Simulation summary

PBEsol run on Mg2Hg2SSe3 [P3m1, No. 156] finished: lowest ω_opt(Γ) (< 0 if imaginary) = 19.73 cm^-1